How well do first-principles methods describe LaMg2H7 (P41212)?

Density: calculated: r2SCAN 3.38 g/cm³; r2SCANh 3.38 g/cm³ | experiment: 3.349 g/cm³